Simulation summary

With SevenNet-0 (machine-learned potential), we obtain for Ti4Au4AlIn3 (space group Imm2) a bulk modulus of 126 GPa.
Calculations on Mg4In2AsPN8 (space group Pm) with PBEsol yield a bulk modulus of 145 GPa.
Calculations on Pd2CoCuIn8 (space group I4/mmm) with r²SCAN yield a bulk modulus of 87 GPa.
Calculations on SrZnGe (space group P-6m2) with r²SCAN yield a bulk modulus of 51 GPa.
With PET-OMAD-S (machine-learned potential), we obtain for Sc10Sb5As3Se2 (space group Pm) a bulk modulus of 76 GPa.
With PBEsol, we obtain for NaLiO2 (space group Cm) a bulk modulus of 61 GPa.
With PET-MAD-S 1.6 (machine-learned potential), we obtain for NbPb2 (space group Fddd) a bulk modulus of 82 GPa.
Calculations on Fr3KBr2Cl2 (space group Cmmm) with HSE06 yield a bulk modulus of 12 GPa.
Calculations on RbBrF (space group I4/mmm) with r²SCAN yield a bulk modulus of 23 GPa.
With PET-OMAD-S+D3(BJ) (machine-learned potential), we obtain for Hf4ZrSe10 (space group C2/m) a bulk modulus of 43 GPa.
Calculations on SrCoNiP2 (space group I-4m2) with PBEsol yield a bulk modulus of 87 GPa.
Calculations on Nb2WMo4 (space group Fmm2) with PBEsol yield a bulk modulus of 257 GPa.
Calculations on LaZnSi (space group I41md) with PBEsol yield a bulk modulus of 83 GPa.
Calculations on HfZrSnS2Te3Se (space group Cm) with rVV10 yield a bulk modulus of 25 GPa.
With HSE06, we obtain for PtPdAgGa (space group P4mm) a bulk modulus of 149 GPa.
Calculations on ZrTa2 (space group P63/mmc) with EAM (force field) yield a bulk modulus of 142 GPa.
With SOGGA, we obtain for MgTa2Se4 (space group Pnnm) a bulk modulus of 82 GPa.
With PET-OMat-S (machine-learned potential), we obtain for CoPt2Ni2Si4 (space group P3m1) a bulk modulus of 138 GPa.
With MACE-MPA-0 (machine-learned potential), we obtain for GaAlPSb (space group Cm) a bulk modulus of 68 GPa.
Calculations on Pb10TeSSe8 (space group P-1) with GFN1-xTB (tight binding) yield a bulk modulus of 94 GPa.
Calculations on Ti4NiPt (space group P4/mmm) with PET-OMat-S (machine-learned potential) yield a bulk modulus of 144 GPa.
Calculations on Sc3GaO (space group Cmcm) with r²SCAN yield a bulk modulus of 107 GPa.
With r²SCAN, we obtain for Co4PdNi (space group P-6m2) a bulk modulus of 213 GPa.
With r²SCAN, we obtain for WAlSe4 (space group C2/m) a bulk modulus of 56 GPa.
Calculations on Cd4ZnS4Te (space group R3m) with PET-OMAD-S+D3(BJ) (machine-learned potential) yield a bulk modulus of 61 GPa.
Calculations on Li2SrO2 (space group P-3m1) with LDA yield a bulk modulus of 92 GPa.
Calculations on KLiNb2O6 (space group R3) with SevenNet-0 (machine-learned potential) yield a bulk modulus of 43 GPa.
With PET-OMat-S (machine-learned potential), we obtain for Ni12Sn3Bi (space group P4/mmm) a bulk modulus of 158 GPa.
Calculations on Bi3SeS3 (space group P21/m) with PBEsol yield a bulk modulus of 41 GPa.
With MACE-MPA-0 (machine-learned potential), we obtain for Hf3ZrTi2Ge3 (space group Amm2) a bulk modulus of 146 GPa.
With PET-MAD-S 1.6 (machine-learned potential), we obtain for Sc5Bi4Te (space group I4/m) a bulk modulus of 59 GPa.
Calculations on Fr2NiH3F (space group Fmm2) with PET-MAD-S 1.6 (machine-learned potential) yield a bulk modulus of 15 GPa.